First-principles data

| Crystal | System | Method | Remark | RA_doped − RA_clean [fΩ m²] | ASR (area-specific resistance) [fΩ m²] | Mean electron reflectance with the (3 -4 0) grain as the incident side [%] | Mean electron reflectance with the (2 -11 10) grain as the incident side [%] | Landauer G/A [×10¹⁵ S/m²] |
|---|---|---|---|---|---|---|---|---|
| interstitial O at the asymmetric 52.2° grain boundary (3 -4 0)/(2 -11 10) (Σ75) in fcc Rh | site ranked 148 of 164 from the most stable by a learned potential, 0.92 solute atoms per nm² | LAK + Landauer transport | the same calculation in r2SCAN missed its lab check on pure metals' clean boundaries | 0.041 | 0.443 | 51.2 | 50.7 | 1.149 |